{"formula": "ZrPt2Se4Te2", "sg": "P3m1", "case": "neutral Se-on-Te antisite (next to 3 Pt), 36-atom cell, from the pure elements", "xc": "r2SCAN+D3(BJ)", "formation energy [eV]": -0.1}
{"formula": "Ba2CoGe2O7", "sg": "P-421m", "case": "neutral Co-on-Ge antisite, 24-atom cell", "xc": "RS-DDH", "computed gap between filled and empty levels [eV]": 1.668, "net spin moment of the cell [μB]": 11, "largest spin moment on one atom [μB]": 3.023}
{"formula": "InAlSe3", "case": "sheet", "xc": "HSEsol", "remark": "doubtful", "electron affinity [eV]": 5.0}
{"formula": "In2Se5(100) surface", "sg": "I4/m", "case": "3.6 Å slab", "xc": "MS0", "remark": "doubtful: it includes the strain energy of another functional's geometry", "surface energy [J/m2]": 0.4}
{"formula": "Mg3WRh4", "sg": "I4/mmm", "case": "(100) surface, 8.7 Å film", "xc": "MACE-MPA-0 (machine-learned potential)", "surface energy [J/m2]": 1.5}
{"formula": "WMoPt4", "sg": "P4/mmm", "xc": "HISS+SOC", "computed band gap [eV]": 0.0}
{"formula": "Sc7Rh2Se2", "case": "(010) film, thickness: approx. 14 Å, indexing: ordered cell, substitution: Ir for outermost Rh", "xc": "HSE06", "computed band gap [eV]": 0.0}
{"formula": "TaMoSi2C4", "sg": "P3m1", "case": "Sc substituting for Mo, 1 in 4", "xc": "SOGGA", "substitution energy [eV]": -0.9}
{"formula": "AgF2H(11-20) surface", "sg": "R-3m", "case": "5.5 Å slab", "xc": "SevenNet-0+D3(BJ) (machine-learned potential)", "surface energy [J/m2]": 0.3}
{"formula": "orthorhombic lanthanum tantalate", "case": "Hf at the La position, on 1 of 4 sublattice sites", "xc": "PBEsol", "computed widest gap near the Fermi level [eV]": 3.467, "computed gap between filled and empty levels [eV]": 0.000}
{"formula": "AgZn3InS5", "sg": "P1", "xc": "HSE06", "computed widest gap near the Fermi level [eV]": 2.401, "computed gap between filled and empty levels [eV]": 2.401}
{"formula": "MgCdSSe(110) surface", "sg": "P4/mmm", "case": "8.2 Å slab", "xc": "HSE06", "electron affinity [eV]": 4.6}
{"formula": "TaCu3Zn2", "sg": "P4/mmm", "case": "neutral vacant Zn site, 24-atom host supercell, chemical potentials taken from the elemental phases", "xc": "r2SCAN+SOC", "remark": "doubtful", "formation energy [eV]": 1.6}
{"formula": "PtPdSi", "sg": "Pm", "case": "Co at the Pt position (site 1 of 3), on 1 of 12 sublattice sites", "xc": "PBEsol", "density of states within about 0.4 eV of the Fermi level [states/eV per atom]": 0.287}
{"formula": "CdHgZn3Te5", "sg": "P1", "case": "neutral interstitial Te, 30-atom host supercell, chemical potentials taken from the elemental phases", "xc": "HSE06", "remark": "doubtful: it includes the strain energy of another functional's geometry", "formation energy [eV]": 2.1}
{"formula": "Sn6SiGe7", "sg": "R3m", "xc": "SevenNet-l3i5+D3(BJ) (machine-learned potential)", "shear modulus (Hill average) [GPa]": 15.77, "Young's modulus (Hill average) [GPa]": 43.27, "elastic constant C11 [GPa]": 77.54, "elastic constant C12 [GPa]": 43.26, "elastic constant C13 [GPa]": 44.05, "elastic constant C33 [GPa]": 88.50}